orthorhombic TiVO$_4$ [Cmmm], (010) slab, t$_{film}$ = 13.2 Å by PBE → surface energy 0.22 J/m2
wurtzite BP, (10$\bar{1}$0) slab, t$_{film}$ = 11.0 Å by PBEsol → surface energy 1.67 J/m2
Ag [Fm-3m], (001) surface, 6.2 Å film by LDA (remark: doubtful: it includes the strain energy of another functional's geometry) → surface energy 1.27 J/m2 [experiment: Ag (Fm-3m): mean surface energy 1.14 J/m² (crystal-vapour)]
orthorhombic CaSn [Cmcm], (010) slab, t$_{film}$ = 22.9 Å by PBEsol → surface energy 0.45 J/m2